Relaxed structures from a DFT study of Sb at the coincidence interface of Cu(111) with Al-terminated α-Al2O3(0001)

They can include metastable forms and reference structures, such as a clean host or a free molecule. Learned potentials proposed many of the starting structures, and made any amorphous part.

A periodic cell (Al32Cu94O48Sb), relaxed in r2SCAN with the first 29 atoms held:
175
Lattice="8.8491 2.1896 0 -6.3208 6.5688 0 0 0 25.072" pbc="T T T"
O 0.329 1.472 20.946
O -5.209 5.547 20.946
O 1.09 8.306 20.946
O -2.054 2.278 20.986
O 4.766 2.576 20.965
O 2.378 3.343 20.965
O -0.176 3.919 20.971
O -2.837 4.761 20.971
O 4.236 5.027 20.965
O 1.584 5.838 20.986
O -0.777 6.645 20.971
O -3.319 7.209 20.986
Al 1.89 1.812 21.514
Al 6.335 2.918 21.514
Al -1.263 5.108 21.515
Al 3.155 6.215 21.514
Cu -2.489 2.88 23.58
Cu 0.013 2.957 23.582
Cu -3.765 5.079 23.582
Cu 1.279 5.161 23.58
Cu -2.58 7.284 23.58
Cu -0.038 7.289 23.582
Cu 2.517 2.939 23.73
Cu 5.046 2.898 23.73
Cu 3.817 5.109 23.73
Cu 1.235 0.764 23.788
Cu 7.571 2.875 23.788
Cu 2.574 7.307 23.788
Cu -1.263 5.108 23.91
Cu -1.25 2.213 0.64
Cu -3.777 6.541 0.64
Cu 1.236 6.564 0.64
Cu 1.248 2.204 0.681
Cu 3.777 2.182 0.655
Cu 6.315 2.163 0.68
Cu -2.559 4.339 0.676
Cu 0.049 4.369 0.677
Cu 2.533 4.392 0.656
Cu 5.07 4.365 0.655
Cu -1.282 6.612 0.677
Cu 3.816 6.572 0.681
Cu 2.529 8.755 0.722
Cu 2.521 1.447 2.705
Cu -0.004 1.459 2.73
Cu 5.049 1.464 2.732
Cu -1.262 3.647 2.707
Cu 1.275 3.643 2.731
Cu 3.791 3.642 2.713
Cu 6.327 3.64 2.706
Cu -5.053 5.83 2.73
Cu -2.527 5.826 2.707
Cu -0.009 5.832 2.707
Cu 2.524 5.84 2.706
Cu 5.049 5.821 2.731
Cu 1.258 8.018 2.729
Cu 1.262 0.722 4.781
Cu -2.528 2.908 4.767
Cu -0.009 2.911 4.771
Cu 2.526 2.911 4.78
Cu 5.052 2.912 4.78
Cu 7.58 2.911 4.782
Cu -3.793 5.105 4.771
Cu -1.268 5.101 4.771
Cu 1.261 5.106 4.768
Cu 3.789 5.099 4.779
Cu -2.537 7.289 4.767
Cu -0.001 7.286 4.771
Cu 2.525 7.289 4.782
Cu -1.278 2.172 6.847
Cu 1.251 2.182 6.83
Cu 3.77 2.175 6.836
Cu 6.313 2.17 6.831
Cu -2.538 4.369 6.816
Cu -0.007 4.361 6.815
Cu 2.529 4.382 6.836
Cu 5.06 4.354 6.837
Cu -3.799 6.565 6.846
Cu -1.266 6.559 6.816
Cu 1.265 6.552 6.845
Cu 3.793 6.559 6.83
Cu 2.522 8.746 6.83
Cu -0.007 1.425 8.883
Cu 2.49 1.447 8.943
Cu 5.011 1.46 8.86
Cu -1.296 3.634 8.866
Cu 3.787 3.635 8.88
Cu 6.33 3.608 8.944
Cu 1.29 3.662 8.861
Cu -5.079 5.835 8.884
Cu -2.522 5.847 8.866
Cu 0.006 5.803 8.865
Cu 5.058 5.785 8.861
Cu 2.538 5.851 8.941
Cu 1.274 8.024 8.884
Cu 0.091 2.889 10.793
Cu -3.86 5.018 10.797
Cu -0.044 7.373 10.795
Cu 2.513 2.932 10.969
Cu 5.031 2.882 10.967
Cu 3.813 5.09 10.963
Cu 1.226 0.698 11.072
Cu -2.575 2.813 11.098
Cu 7.608 2.884 11.076
Cu 1.355 5.106 11.097
Cu 2.524 7.318 11.066
Cu -2.594 7.363 11.093
Sb -1.271 5.093 11.25
Cu -0.8 2.386 12.84
Cu -3.848 6.056 12.841
Cu 0.856 6.871 12.839
Cu 3.791 3.645 12.866
Al 4.434 1.117 13.674
Al 1.282 4.356 13.675
Al 5.663 5.465 13.675
Al -6.319 6.567 13.65
O 0.756 2.845 14.309
O -4.231 4.488 14.309
O 0.214 5.542 14.349
O -2.379 6.169 14.35
O -0.315 7.986 14.309
O -1.062 1.154 14.391
O 3.36 2.277 14.368
O -1.625 3.609 14.35
O 5.196 3.956 14.369
O 2.824 4.707 14.368
O -4.786 6.908 14.39
O 2.059 7.257 14.389
Al 1.885 1.838 15.307
Al 6.314 2.899 15.308
Al -1.263 5.107 15.292
Al 3.18 6.204 15.308
Al -0.641 2.551 15.633
Al 3.793 3.647 15.649
Al -3.788 5.846 15.633
Al 0.638 6.924 15.632
O -0.282 4.085 16.544
O -2.639 4.768 16.544
O -0.87 6.468 16.544
O 2.878 0.808 16.555
O 0.518 1.491 16.555
O 7.298 1.889 16.555
O 4.944 2.57 16.552
O 2.285 3.189 16.552
O 6.71 4.275 16.555
O 4.151 5.183 16.552
O 1.792 5.86 16.555
O 3.564 7.562 16.555
Al -3.156 3.284 17.469
Al 1.262 4.38 17.468
Al -6.32 6.567 17.458
Al -1.897 7.658 17.469
Al 1.897 1.825 17.913
Al 6.32 2.917 17.913
Al -1.263 5.108 17.907
Al 3.163 6.202 17.913
O -0.975 1.038 18.761
O 3.451 2.13 18.77
O 0.852 3.018 18.763
O -1.775 3.611 18.768
O 5.279 4.111 18.77
O -4.131 4.32 18.763
O 2.65 4.704 18.77
O 0.289 5.413 18.768
O -2.304 6.299 18.768
O -4.932 6.894 18.761
O 2.118 7.392 18.761
O -0.511 7.985 18.763
Al -0.634 2.554 19.802
Al 3.793 3.648 19.813
Al -3.79 5.84 19.803
Al 0.635 6.93 19.803
Al 4.432 1.1 20.041
Al 1.266 4.37 20.041
Al 5.681 5.476 20.041
Al -6.32 6.568 20.026

A periodic cell (Al32Cu94O48Sb), relaxed in r2SCAN with the first 29 atoms held:
175
Lattice="8.8491 2.1896 0 -6.3208 6.5688 0 0 0 25.072" pbc="T T T"
O 0.329 1.472 20.946
O -5.209 5.547 20.946
O 1.09 8.306 20.946
O -2.054 2.278 20.986
O 4.766 2.576 20.965
O 2.378 3.343 20.965
O -0.176 3.919 20.971
O -2.837 4.761 20.971
O 4.236 5.027 20.965
O 1.584 5.838 20.986
O -0.777 6.645 20.971
O -3.319 7.209 20.986
Al 1.89 1.812 21.514
Al 6.335 2.918 21.514
Al -1.263 5.108 21.515
Al 3.155 6.215 21.514
Cu -2.489 2.88 23.58
Cu 0.013 2.957 23.582
Cu -3.765 5.079 23.582
Cu 1.279 5.161 23.58
Cu -2.58 7.284 23.58
Cu -0.038 7.289 23.582
Cu 2.517 2.939 23.73
Cu 5.046 2.898 23.73
Cu 3.817 5.109 23.73
Cu 1.235 0.764 23.788
Cu 7.571 2.875 23.788
Cu 2.574 7.307 23.788
Cu -1.263 5.108 23.91
Cu -1.274 2.204 0.639
Cu 2.509 4.385 0.649
Cu -3.799 6.53 0.638
Cu 1.213 6.557 0.636
Cu 1.224 2.198 0.677
Cu 3.756 2.171 0.651
Cu 6.293 2.152 0.679
Cu -2.58 4.329 0.669
Cu 0.025 4.36 0.68
Cu 5.048 4.356 0.654
Cu -1.305 6.602 0.679
Cu 3.793 6.562 0.681
Cu 2.508 8.747 0.722
Cu -0.047 1.444 2.726
Cu 2.477 1.428 2.696
Cu 5.004 1.444 2.73
Cu -1.306 3.631 2.706
Cu 1.234 3.628 2.726
Cu 3.748 3.624 2.702
Cu 6.286 3.623 2.702
Cu -5.098 5.811 2.73
Cu -2.573 5.808 2.704
Cu -0.051 5.818 2.707
Cu 2.482 5.823 2.7
Cu 5.008 5.804 2.725
Cu 1.215 8.001 2.73
Cu 1.196 0.697 4.776
Cu -2.59 2.883 4.762
Cu -0.066 2.892 4.764
Cu 2.466 2.886 4.764
Cu 4.991 2.888 4.769
Cu 7.52 2.89 4.782
Cu -3.861 5.077 4.769
Cu -1.331 5.08 4.766
Cu 1.2 5.087 4.761
Cu 3.729 5.072 4.765
Cu -2.605 7.261 4.76
Cu -0.067 7.263 4.777
Cu 2.458 7.261 4.781
Cu -1.35 2.147 6.836
Cu 1.175 2.147 6.817
Cu 3.699 2.141 6.813
Cu 6.236 2.147 6.833
Cu -2.624 4.342 6.805
Cu -0.088 4.343 6.805
Cu 2.448 4.349 6.81
Cu 4.981 4.323 6.827
Cu -3.889 6.522 6.841
Cu -1.357 6.529 6.819
Cu 3.701 6.52 6.824
Cu 2.436 8.706 6.836
Cu 1.171 6.523 6.86
Cu -1.415 3.63 8.842
Cu 1.165 3.633 8.823
Cu 3.691 3.597 8.849
Cu 4.96 5.761 8.844
Cu -0.1 1.378 8.877
Cu 2.414 1.383 8.889
Cu 4.939 1.414 8.857
Cu 6.246 3.597 8.932
Cu -5.178 5.782 8.901
Cu -2.621 5.803 8.88
Cu -0.125 5.76 8.889
Cu 2.422 5.812 8.924
Cu 1.157 7.988 8.912
Cu -0.188 2.937 10.746
Cu -3.902 4.97 10.813
Cu -0.195 7.244 10.841
Cu 5.012 2.822 10.935
Cu 3.736 5.094 10.92
Cu 2.4 7.254 11.038
Cu 1.101 0.564 11.135
Cu -2.652 2.84 11.099
Cu 7.504 2.844 11.084
Sb 2.34 2.859 11.138
Cu -1.435 5.044 11.059
Cu 1.086 5.139 11.064
Cu -2.625 7.181 11.055
Cu -0.882 2.381 12.83
Cu 3.923 3.688 12.896
Cu -3.758 5.989 12.86
Cu 0.81 6.821 12.854
Al -6.301 6.562 13.64
Al -3.145 3.32 13.654
Al 1.259 4.377 13.715
Al -1.854 7.648 13.653
O 3.401 2.266 14.349
O 0.777 2.844 14.31
O -4.218 4.486 14.326
O 2.833 4.707 14.347
O -0.304 7.996 14.317
O -1.042 1.153 14.385
O -1.594 3.617 14.364
O 5.226 3.993 14.372
O 0.21 5.559 14.388
O -2.365 6.159 14.372
O -4.763 6.904 14.371
O 2.064 7.252 14.371
Al 1.911 1.834 15.292
Al 6.331 2.908 15.306
Al -1.258 5.106 15.32
Al 3.185 6.204 15.302
Al -0.619 2.552 15.631
Al 3.807 3.648 15.646
Al -3.783 5.845 15.64
Al 0.644 6.934 15.643
O 0.534 1.488 16.549
O 4.957 2.575 16.549
O 2.297 3.191 16.541
O 4.156 5.184 16.55
O 2.889 0.81 16.553
O 7.31 1.894 16.555
O -0.272 4.084 16.554
O 6.724 4.278 16.554
O -2.633 4.769 16.557
O 1.799 5.86 16.552
O -0.861 6.471 16.559
O 3.566 7.564 16.552
Al -3.149 3.282 17.47
Al 1.272 4.38 17.47
Al -6.311 6.57 17.46
Al -1.889 7.663 17.471
Al 1.902 1.825 17.908
Al 6.328 2.919 17.914
Al -1.258 5.109 17.92
Al 3.168 6.203 17.912
O -0.969 1.039 18.76
O 3.455 2.132 18.768
O 0.859 3.018 18.762
O -1.771 3.611 18.772
O 5.284 4.111 18.77
O -4.127 4.321 18.763
O 2.654 4.704 18.769
O 0.295 5.413 18.772
O -2.3 6.302 18.773
O -4.927 6.894 18.76
O 2.121 7.393 18.76
O -0.507 7.988 18.765
Al -0.632 2.554 19.804
Al 3.795 3.648 19.813
Al -3.789 5.841 19.804
Al 0.637 6.931 19.805
Al 4.433 1.1 20.043
Al 1.268 4.37 20.042
Al 5.682 5.476 20.043
Al -6.319 6.568 20.026

A periodic cell (Al32Cu94O48Sb), relaxed in r2SCAN with the first 29 atoms held:
175
Lattice="8.8491 2.1896 0 -6.3208 6.5688 0 0 0 25.072" pbc="T T T"
O 0.329 1.472 20.946
O -5.209 5.547 20.946
O 1.09 8.306 20.946
O -2.054 2.278 20.986
O 4.766 2.576 20.965
O 2.378 3.343 20.965
O -0.176 3.919 20.971
O -2.837 4.761 20.971
O 4.236 5.027 20.965
O 1.584 5.838 20.986
O -0.777 6.645 20.971
O -3.319 7.209 20.986
Al 1.89 1.812 21.514
Al 6.335 2.918 21.514
Al -1.263 5.108 21.515
Al 3.155 6.215 21.514
Cu -2.489 2.88 23.58
Cu 0.013 2.957 23.582
Cu -3.765 5.079 23.582
Cu 1.279 5.161 23.58
Cu -2.58 7.284 23.58
Cu -0.038 7.289 23.582
Cu 2.517 2.939 23.73
Cu 5.046 2.898 23.73
Cu 3.817 5.109 23.73
Cu 1.235 0.764 23.788
Cu 7.571 2.875 23.788
Cu 2.574 7.307 23.788
Cu -1.263 5.108 23.91
Cu -1.271 2.222 0.636
Cu 2.511 4.402 0.648
Cu -3.796 6.549 0.638
Cu 1.214 6.574 0.635
Cu 1.226 2.215 0.675
Cu 3.759 2.189 0.653
Cu 6.294 2.172 0.678
Cu 8.831 2.196 0.719
Cu -2.578 4.348 0.673
Cu 0.029 4.378 0.682
Cu 5.051 4.373 0.652
Cu -1.301 6.618 0.676
Cu 3.797 6.579 0.68
Cu -0.04 1.477 2.723
Cu 2.483 1.461 2.697
Cu 5.009 1.477 2.728
Cu -1.299 3.664 2.706
Cu 1.24 3.662 2.727
Cu 3.753 3.661 2.702
Cu 6.289 3.658 2.699
Cu -5.092 5.845 2.725
Cu -2.567 5.842 2.705
Cu 5.012 5.837 2.724
Cu -0.046 5.851 2.711
Cu 2.483 5.857 2.697
Cu 1.218 8.036 2.722
Cu 1.206 0.745 4.771
Cu -2.583 2.936 4.76
Cu -0.058 2.94 4.765
Cu 2.474 2.933 4.763
Cu 4.996 2.938 4.764
Cu 7.525 2.942 4.77
Cu -3.853 5.126 4.765
Cu -1.326 5.127 4.771
Cu 1.206 5.133 4.767
Cu 3.73 5.125 4.763
Cu -2.593 7.309 4.766
Cu -0.057 7.314 4.773
Cu 2.462 7.314 4.77
Cu -1.347 2.219 6.832
Cu 1.185 2.208 6.816
Cu 3.707 2.204 6.818
Cu 6.241 2.212 6.816
Cu 8.762 2.209 6.818
Cu -2.616 4.408 6.816
Cu -0.083 4.4 6.816
Cu 2.456 4.404 6.814
Cu 4.982 4.39 6.81
Cu -3.874 6.585 6.839
Cu -1.337 6.589 6.825
Cu 3.705 6.592 6.813
Cu 1.182 6.583 6.854
Cu 1.191 3.707 8.836
Cu 4.955 5.825 8.829
Cu -0.11 1.492 8.858
Cu 2.44 1.494 8.893
Cu 4.942 1.495 8.858
Cu -1.406 3.702 8.876
Cu 3.699 3.671 8.859
Cu 6.235 3.675 8.903
Cu -0.101 5.827 8.906
Cu -5.176 5.859 8.867
Cu -2.592 5.886 8.891
Cu 2.439 5.866 8.908
Cu 1.149 8.061 8.878
Cu -0.083 3.108 10.79
Cu -3.884 5.001 10.776
Cu -0.179 7.338 10.837
Cu 4.952 2.933 10.916
Cu 3.711 5.131 10.942
Cu 7.416 2.938 11.025
Cu 2.431 3.056 10.964
Cu 2.355 7.299 10.986
Cu -2.63 2.931 11.076
Cu -1.412 5.152 11.108
Cu 1.161 5.172 11.065
Cu -2.559 7.353 11.098
Sb 1.17 0.772 11.209
Cu -0.89 2.433 12.816
Cu 0.807 6.843 12.848
Cu 3.799 3.664 12.854
Cu -3.569 5.899 12.864
Al 1.266 4.348 13.641
Al 5.69 5.468 13.655
Al -1.85 7.672 13.652
Al -6.297 6.557 13.775
O 3.384 2.264 14.347
O 0.769 2.837 14.307
O -4.21 4.478 14.315
O 2.818 4.697 14.348
O -0.294 7.986 14.322
O -1.066 1.167 14.372
O -1.616 3.611 14.379
O 5.205 3.959 14.355
O 0.222 5.536 14.36
O -2.343 6.18 14.403
O -4.735 6.892 14.384
O 2.065 7.226 14.382
Al 1.908 1.833 15.296
Al 6.316 2.904 15.309
Al -1.243 5.098 15.316
Al 3.193 6.183 15.303
Al -0.625 2.554 15.631
Al 3.801 3.639 15.632
Al 0.645 6.917 15.641
Al -3.772 5.842 15.651
O 0.528 1.481 16.543
O 7.313 1.888 16.547
O 4.953 2.568 16.549
O 2.297 3.184 16.545
O 4.16 5.174 16.544
O 3.568 7.556 16.549
O 2.889 0.808 16.563
O -0.269 4.08 16.555
O 6.721 4.271 16.555
O -2.628 4.765 16.561
O 1.803 5.853 16.556
O -0.854 6.463 16.562
Al -3.149 3.278 17.47
Al 1.274 4.374 17.47
Al -6.311 6.565 17.462
Al -1.887 7.657 17.473
Al 1.906 1.822 17.91
Al 6.327 2.917 17.913
Al -1.257 5.105 17.92
Al 3.167 6.199 17.912
O -0.969 1.036 18.76
O 3.457 2.13 18.771
O 0.859 3.014 18.762
O -1.771 3.607 18.773
O 5.284 4.109 18.769
O -4.128 4.318 18.762
O 2.655 4.701 18.77
O 0.296 5.41 18.773
O -2.298 6.299 18.774
O -4.928 6.892 18.76
O 2.122 7.39 18.76
O -0.505 7.986 18.764
Al -0.632 2.553 19.804
Al 3.795 3.647 19.814
Al -3.788 5.84 19.804
Al 0.637 6.929 19.805
Al 4.433 1.099 20.043
Al 1.268 4.369 20.042
Al 5.683 5.476 20.043
Al -6.319 6.567 20.027

A periodic cell (Al32Cu94O48Sb), relaxed in r2SCAN with the first 29 atoms held:
175
Lattice="8.8491 2.1896 0 -6.3208 6.5688 0 0 0 25.072" pbc="T T T"
O 0.329 1.472 20.946
O -5.209 5.547 20.946
O 1.09 8.306 20.946
O -2.054 2.278 20.986
O 4.766 2.576 20.965
O 2.378 3.343 20.965
O -0.176 3.919 20.971
O -2.837 4.761 20.971
O 4.236 5.027 20.965
O 1.584 5.838 20.986
O -0.777 6.645 20.971
O -3.319 7.209 20.986
Al 1.89 1.812 21.514
Al 6.335 2.918 21.514
Al -1.263 5.108 21.515
Al 3.155 6.215 21.514
Cu -2.489 2.88 23.58
Cu 0.013 2.957 23.582
Cu -3.765 5.079 23.582
Cu 1.279 5.161 23.58
Cu -2.58 7.284 23.58
Cu -0.038 7.289 23.582
Cu 2.517 2.939 23.73
Cu 5.046 2.898 23.73
Cu 3.817 5.109 23.73
Cu 1.235 0.764 23.788
Cu 7.571 2.875 23.788
Cu 2.574 7.307 23.788
Cu -1.263 5.108 23.91
Cu -1.229 2.223 0.634
Cu 3.796 2.191 0.65
Cu 5.092 4.377 0.647
Cu -3.754 6.552 0.633
Cu 1.256 6.574 0.639
Cu 0.02 0.008 0.719
Cu 1.267 2.215 0.678
Cu 6.333 2.173 0.679
Cu -2.538 4.347 0.679
Cu 0.07 4.379 0.669
Cu 2.553 4.402 0.653
Cu -1.261 6.622 0.671
Cu 3.838 6.584 0.676
Cu 0.036 1.48 2.724
Cu 2.561 1.468 2.695
Cu 5.085 1.481 2.722
Cu -1.22 3.666 2.701
Cu 1.316 3.665 2.722
Cu 3.833 3.663 2.699
Cu 6.367 3.662 2.696
Cu -2.49 5.846 2.7
Cu 5.089 5.841 2.725
Cu -5.013 5.852 2.721
Cu 0.03 5.851 2.698
Cu 2.563 5.86 2.701
Cu 1.297 8.037 2.722
Cu 1.324 0.756 4.769
Cu -2.468 2.939 4.756
Cu 0.056 2.942 4.763
Cu 2.589 2.944 4.763
Cu 5.111 2.94 4.761
Cu 7.641 2.942 4.768
Cu -3.739 5.134 4.765
Cu -1.213 5.131 4.757
Cu 1.317 5.138 4.759
Cu 3.846 5.126 4.766
Cu -2.482 7.318 4.756
Cu 0.054 7.313 4.758
Cu 2.586 7.322 4.772
Cu 0.083 0.034 6.818
Cu -1.191 2.214 6.825
Cu 1.338 2.223 6.819
Cu 3.85 2.216 6.817
Cu 6.397 2.21 6.805
Cu -2.462 4.406 6.804
Cu 0.06 4.405 6.799
Cu 2.597 4.424 6.819
Cu 5.136 4.39 6.808
Cu -3.723 6.597 6.841
Cu -1.192 6.6 6.801
Cu 1.346 6.599 6.831
Cu 3.862 6.592 6.824
Cu 5.137 1.525 8.828
Cu 1.353 3.715 8.838
Cu 3.87 3.707 8.846
Cu 0.108 5.845 8.838
Cu 5.153 5.827 8.832
Cu -2.405 5.867 8.845
Cu 0.095 1.49 8.877
Cu 2.58 1.498 8.908
Cu -1.202 3.684 8.861
Cu 6.432 3.669 8.896
Cu -4.988 5.858 8.892
Cu 2.622 5.899 8.945
Cu 1.388 8.09 8.856
Cu 0.132 7.37 10.744
Cu 0.148 3.002 10.811
Cu -3.666 5.013 10.781
Cu 5.178 3.041 10.928
Cu 2.576 3.056 10.906
Cu -2.405 2.946 11.044
Cu 7.687 2.958 11.038
Cu -1.079 5.088 10.979
Cu 3.924 5.176 10.963
Cu 1.247 0.769 11.057
Cu 1.392 5.163 11.063
Cu 2.629 7.373 11.141
Sb -2.459 7.338 11.2
Cu -0.782 2.454 12.835
Cu 3.81 3.7 12.846
Cu -4.051 5.901 12.849
Cu 0.835 6.775 12.836
Al 1.25 4.349 13.645
Al 5.671 5.468 13.637
Al 8.812 2.182 13.651
Al -1.903 7.639 13.854
O 0.744 2.842 14.313
O -4.247 4.454 14.323
O -0.311 7.986 14.332
O -1.083 1.164 14.371
O 3.331 2.282 14.362
O -1.635 3.6 14.358
O 5.183 3.958 14.35
O 2.791 4.697 14.364
O 0.191 5.535 14.355
O -2.417 6.111 14.386
O -4.812 6.892 14.393
O 2.037 7.248 14.389
Al 1.864 1.829 15.308
Al 6.305 2.911 15.308
Al -1.275 5.085 15.31
Al 3.155 6.189 15.307
Al -0.651 2.546 15.631
Al 3.773 3.647 15.64
Al -3.803 5.826 15.648
Al 0.63 6.921 15.641
O 4.929 2.566 16.542
O -0.881 6.464 16.548
O 2.869 0.801 16.552
O 0.505 1.484 16.553
O 7.29 1.891 16.557
O 2.272 3.182 16.554
O -0.291 4.077 16.551
O 6.699 4.271 16.554
O -2.65 4.756 16.563
O 4.137 5.175 16.552
O 1.778 5.854 16.559
O 3.548 7.552 16.558
Al 1.253 4.374 17.472
Al 5.681 5.464 17.473
Al -1.905 7.656 17.474
Al 2.521 8.752 17.462
Al 1.891 1.823 17.914
Al 6.316 2.913 17.914
Al -1.273 5.102 17.916
Al 3.155 6.197 17.915
O -0.98 1.036 18.762
O 3.446 2.127 18.77
O 0.848 3.015 18.765
O -1.781 3.605 18.773
O 5.274 4.105 18.77
O -4.138 4.316 18.767
O 2.644 4.7 18.771
O 0.283 5.41 18.77
O -2.309 6.298 18.771
O -4.936 6.89 18.76
O 2.112 7.39 18.763
O -0.517 7.983 18.762
Al -0.637 2.552 19.805
Al 3.791 3.647 19.814
Al -3.793 5.839 19.805
Al 0.632 6.929 19.805
Al 4.431 1.099 20.044
Al 1.265 4.369 20.043
Al 5.68 5.475 20.044
Al 2.528 8.757 20.027

A periodic cell (Al32Cu94O48Sb), relaxed in r2SCAN with the first 29 atoms held:
175
Lattice="8.8491 2.1896 0 -6.3208 6.5688 0 0 0 25.072" pbc="T T T"
O 0.329 1.472 20.946
O -5.209 5.547 20.946
O 1.09 8.306 20.946
O -2.054 2.278 20.986
O 4.766 2.576 20.965
O 2.378 3.343 20.965
O -0.176 3.919 20.971
O -2.837 4.761 20.971
O 4.236 5.027 20.965
O 1.584 5.838 20.986
O -0.777 6.645 20.971
O -3.319 7.209 20.986
Al 1.89 1.812 21.514
Al 6.335 2.918 21.514
Al -1.263 5.108 21.515
Al 3.155 6.215 21.514
Cu -2.489 2.88 23.58
Cu 0.013 2.957 23.582
Cu -3.765 5.079 23.582
Cu 1.279 5.161 23.58
Cu -2.58 7.284 23.58
Cu -0.038 7.289 23.582
Cu 2.517 2.939 23.73
Cu 5.046 2.898 23.73
Cu 3.817 5.109 23.73
Cu 1.235 0.764 23.788
Cu 7.571 2.875 23.788
Cu 2.574 7.307 23.788
Cu -1.263 5.108 23.91
Cu -1.24 2.221 0.632
Cu 2.541 4.4 0.65
Cu 5.081 4.372 0.649
Cu -3.767 6.549 0.634
Cu 1.244 6.572 0.636
Cu 0.008 0.003 0.72
Cu 1.257 2.211 0.677
Cu 3.787 2.187 0.652
Cu 6.322 2.17 0.682
Cu -2.552 4.346 0.675
Cu 0.059 4.377 0.671
Cu -1.271 6.618 0.675
Cu 3.826 6.579 0.674
Cu 0.012 1.473 2.719
Cu 2.538 1.457 2.696
Cu 5.064 1.475 2.733
Cu -1.244 3.664 2.697
Cu 1.293 3.657 2.72
Cu 3.811 3.656 2.699
Cu 6.346 3.656 2.697
Cu -5.034 5.841 2.721
Cu -2.512 5.841 2.702
Cu 0.011 5.848 2.703
Cu 5.066 5.835 2.721
Cu 2.542 5.854 2.697
Cu 1.274 8.03 2.727
Cu 1.282 0.738 4.761
Cu -2.498 2.933 4.755
Cu 0.018 2.935 4.752
Cu 2.557 2.929 4.756
Cu 5.082 2.935 4.77
Cu 7.605 2.933 4.773
Cu -3.768 5.121 4.764
Cu -1.242 5.127 4.758
Cu 1.29 5.128 4.755
Cu 3.819 5.117 4.762
Cu -2.515 7.306 4.765
Cu 0.025 7.306 4.775
Cu 2.549 7.308 4.774
Cu 0.022 0.007 6.823
Cu -1.241 2.203 6.829
Cu 1.29 2.2 6.79
Cu 3.814 2.201 6.817
Cu 6.352 2.199 6.831
Cu -2.502 4.402 6.808
Cu 0.024 4.397 6.791
Cu 2.576 4.406 6.8
Cu 5.106 4.385 6.82
Cu -3.778 6.583 6.828
Cu -1.238 6.586 6.818
Cu 1.299 6.577 6.847
Cu 3.822 6.579 6.816
Cu 0.039 1.442 8.847
Cu 1.35 3.704 8.772
Cu 5.098 5.826 8.843
Cu 2.557 1.464 8.89
Cu 5.06 1.49 8.861
Cu 6.371 3.641 8.941
Cu -1.278 3.693 8.853
Cu 3.846 3.673 8.852
Cu -5.045 5.843 8.877
Cu 0.033 5.846 8.867
Cu -2.487 5.884 8.865
Cu 2.575 5.87 8.937
Cu 1.31 8.05 8.901
Cu -3.745 5.05 10.788
Cu -0.04 7.352 10.799
Sb 0.117 3.025 10.925
Cu 2.651 2.958 10.903
Cu 1.321 0.652 11.025
Cu 5.098 2.916 10.972
Cu 3.866 5.135 10.957
Cu -1.289 5.248 11.021
Cu 7.617 2.843 11.106
Cu -2.565 2.924 11.091
Cu 1.372 5.229 11.104
Cu -2.511 7.343 11.069
Cu 2.577 7.338 11.098
Cu -3.775 6.065 12.831
Cu -0.944 2.332 12.923
Cu 3.808 3.659 12.86
Cu 0.804 6.859 12.853
Al 4.437 1.101 13.649
Al 2.535 8.72 13.65
Al 1.264 4.366 13.709
Al 5.637 5.493 13.657
O 0.747 2.848 14.328
O -4.25 4.496 14.323
O -0.324 7.987 14.314
O -1.053 1.122 14.414
O 3.365 2.272 14.352
O -1.647 3.598 14.368
O 5.199 3.968 14.367
O 2.821 4.704 14.365
O 0.192 5.544 14.361
O -2.383 6.163 14.356
O -4.782 6.909 14.366
O 2.042 7.239 14.394
Al 1.888 1.834 15.299
Al 6.302 2.898 15.314
Al -1.278 5.101 15.302
Al 3.171 6.199 15.316
Al 3.791 3.644 15.643
Al -3.797 5.842 15.632
Al 0.628 6.923 15.642
Al -0.639 2.548 15.653
O 2.283 3.187 16.548
O -2.647 4.766 16.549
O 2.875 0.805 16.55
O 0.519 1.484 16.556
O 7.291 1.886 16.561
O 4.938 2.569 16.552
O -0.287 4.085 16.552
O 6.707 4.27 16.561
O 4.145 5.179 16.554
O 1.785 5.855 16.558
O -0.877 6.465 16.551
O 3.555 7.562 16.556
Al 1.261 4.376 17.472
Al 5.688 5.471 17.471
Al -1.902 7.657 17.47
Al 2.525 8.754 17.463
Al 1.894 1.822 17.911
Al 6.318 2.915 17.918
Al -1.267 5.107 17.913
Al 3.16 6.2 17.917
O -0.977 1.036 18.763
O 3.448 2.128 18.77
O 0.851 3.016 18.763
O -1.778 3.609 18.77
O 5.277 4.109 18.772
O -4.134 4.319 18.765
O 2.648 4.702 18.771
O 0.287 5.411 18.771
O -2.307 6.299 18.77
O -4.934 6.891 18.762
O 2.115 7.39 18.763
O -0.514 7.983 18.765
Al -0.635 2.553 19.804
Al 3.792 3.647 19.814
Al -3.791 5.84 19.804
Al 0.633 6.929 19.805
Al 4.431 1.099 20.042
Al 1.266 4.369 20.043
Al 5.681 5.476 20.043
Al -6.32 6.568 20.027
